At the r²SCAN+rVV10 level, t-KNbO₃(001) (space group P4mm) between Ru-terminated RuAl(001) electrodes in short circuit (film 16 cation planes thick, bottom/top terminal layers NbO₂/KO, CsCl-type RuAl electrodes adopting the film's in-plane lattice parameter, abrupt, single-domain, polarization directed toward the upper interface, layer count begins at the interface the polarization points away from) (remark: not checked against measurements; the electrode is strained by up to 5.8%) shows an average cation Bader charge in cation layer 13 of 2.86 e, an average cation Bader charge in cation layer 14 of 0.83 e, an average cation Bader charge in cation layer 15 of 2.80 e and an average cation Bader charge in cation layer 16 of 0.78 e.